Simulation summary

α-cristobalite SiO2(101) with 4.9 Q3 silanols (single Si-OH) per nm², reaction O-H* + O-Hf(NEtMe)3* → (O)2Hf(NEtMe)2* + HNEtMe (later ligand exchange; following O-H* + Hf(NEtMe)4 → O-Hf(NEtMe)3* + HNEtMe; the grafted Hf is bonded to one O and one OH of the surface), 1.63 nm² surface cell
functional: r2SCAN+rVV10
interatomic distance of the newly created Hf-O bond in the reaction product: 1.97 Å